Simulation summary

Na2MgSiS4 (C2/c, No. 15)
functional: r2SCAN+rVV10
bulk modulus: 34 GPa

As5Te4 (P-3m1, No. 164)
functional: vdW-DF-cx
net moment: 0.00 μB per atom